Simulation summary

## strontium stannate (space group Imma, no. 74), Mo_{Sn}, 1 in 8
HSE results
a: 5.692 Å
unit-cell edge length b: 8.056 Å
c: 5.732 Å
⟨d⟩ from the doped site to its 6 NNs: 2.031 Å
per-atom volume change ΔV/V_0: -0.410 %

## Na₂ThAg₂Se₄ (space group C2/m, no. 12), Cd_{Na}, 1 in 8
r²SCAN results
a: 15.45 Å
unit-cell edge length b: 4.247 Å
c: 7.848 Å
⟨d⟩ from the doped site to its 6 NNs: 3.099 Å
per-atom volume change ΔV/V_0: 0.156 %

## WAl5 (space group P6322), Pt substituting for Al (site 3 of 3), 1 in 30
r²SCAN results
a: 4.845 Å
c: 8.889 Å
⟨d⟩ from the doped site to its 12 NNs: 2.752 Å
per-atom volume change ΔV/V_0: -0.171 %

## LaNiIn (space group P31m, no. 157)
r²SCAN results
a: 7.601 Å
c: 4.020 Å

## TiVInC (space group P3̄m1, no. 164)
r²SCAN results
a: 3.080 Å
c: 13.77 Å

## Zn₈S₅Se₃ (space group Pmm2, no. 25), Li_{Zn} (site 4 of 5), 1 in 16
r²SCAN results
a: 3.881 Å
unit-cell edge length b: 15.55 Å
c: 5.487 Å
⟨d⟩ from the doped site to its 4 NNs: 2.396 Å
per-atom volume change ΔV/V_0: -0.027 %

## CoIn₅ (space group I4/mcm, no. 140)
GGA-PBEsol results
a: 6.973 Å
c: 10.53 Å
D_calc: 8.212 g/cc
average distance from each atom to its closest neighbor: 2.785 Å
shortest nearest-neighbor distance: 2.633 Å

## MnRhAsO (space group P4/nmm, no. 129), N_{O}, 1 in 8
r²SCAN results
a: 3.944 Å
c: 8.920 Å
⟨d⟩ from the doped site to its 4 NNs: 1.962 Å
per-atom volume change ΔV/V_0: -0.455 %

## ScAg₃Al₂ (space group P6₃/mmc, no. 194)
r²SCAN results
remark: doubtful: the k-mesh, or the interpolation on it, may be too coarse
a: 4.508 Å
c: 11.97 Å

## SrCo₃Ge₂ (space group P6/mmm, no. 191), Ir_{Co}, 1 in 18
r²SCAN results
a: 5.484 Å
c: 3.542 Å
⟨d⟩ from the doped site to its 4 NNs: 2.468 Å
per-atom volume change ΔV/V_0: 0.943 %

## Ti6CN2 (space group P42/mnm), O substituting for N, 1 in 8
r²SCAN results
a: 4.959 Å
c: 9.167 Å
⟨d⟩ from the doped site to its 6 NNs: 2.091 Å
per-atom volume change ΔV/V_0: -0.100 %

## SnGe₂ (space group Pmm2, no. 25), In_{Sn} (site 2 of 4), 1 in 8
r²SCAN results
a: 4.150 Å
unit-cell edge length b: 4.239 Å
c: 18.23 Å
⟨d⟩ from the doped site to its 4 NNs: 2.708 Å
per-atom volume change ΔV/V_0: -0.284 %

## SnGeSSe (space group Pm)
r2SCAN+rVV10 results
a: 4.529 Å
unit-cell edge length b: 3.879 Å
c: 10.97 Å
lattice angle β of the conventional cell: 90.31 degrees

## MnPd₂Ga (space group I4/mmm, no. 139)
r²SCAN results
a: 4.032 Å
c: 7.155 Å
D_calc: 9.638 g/cc
average distance from each atom to its closest neighbor: 2.695 Å
shortest nearest-neighbor distance: 2.695 Å

## magnesium sulfate (space group Pmn2₁, no. 31)
HSE results
a: 5.917 Å
unit-cell edge length b: 4.721 Å
c: 4.650 Å

## Li₃CoO (space group R3̄m, no. 166)
r²SCAN results
a: 5.602 Å
c: 6.508 Å
D_calc: 2.697 g/cc
average distance from each atom to its closest neighbor: 2.099 Å
average distance between Co and its 12 nearest neighbours: 2.753 Å

## Hg₃STe₂ (space group I4̄m2, no. 119)
r²SCAN results
a: 4.528 Å
c: 18.88 Å
D_calc: 7.624 g/cc
average distance from each atom to its closest neighbor: 2.728 Å
shortest nearest-neighbor distance: 2.632 Å

## Y₂IrRh (space group Fm3̄m, no. 225), Ag_{Ir}, 1 in 8
r²SCAN results
a: 6.855 Å
⟨d⟩ from the doped site to its 8 NNs: 3.034 Å
per-atom volume change ΔV/V_0: 1.059 %

## tantalum pentoxide (space group Cmmm, no. 65), Ge_{O} (site 1 of 3), 1 in 20
r²SCAN results
a: 3.834 Å
unit-cell edge length b: 13.06 Å
c: 3.980 Å
⟨d⟩ from the doped site to its 2 NNs: 1.899 Å
per-atom volume change ΔV/V_0: 3.251 %

## Mg2Rh6C (space group Fm-3m)
r²SCAN results
a: 7.861 Å

## La2PbTiO6 (space group R3), P substituting for O (site 1 of 2), 1 in 24
GGA-PBEsol results
a: 5.940 Å
c: 15.48 Å
average nearest-neighbor distance at the doped site: 2.337 Å
per-atom volume change ΔV/V_0: 3.580 %

## stannite-type copper zinc germanium sulfide, vanadium replacing Ge, 1 in 4
r²SCAN results
a: 5.290 Å
c: 10.59 Å
⟨d⟩ from the doped site to its 4 NNs: 2.249 Å
per-atom volume change ΔV/V_0: -0.018 %

## Y₂Sc₂CSb₂ (space group I4/mmm, no. 139), Ge_{Sb}, 1 in 10
r²SCAN results
a: 4.482 Å
c: 15.63 Å
⟨d⟩ from the doped site to its 9 NNs: 3.066 Å
per-atom volume change ΔV/V_0: -0.757 %

## Nb3S (space group C2), Ta substituting for Nb (4-fold site), 1 in 24
r²SCAN results
a: 11.43 Å
unit-cell edge length b: 10.34 Å
c: 4.872 Å
⟨d⟩ from the doped site to its 4 NNs: 2.587 Å
per-atom volume change ΔV/V_0: -0.067 %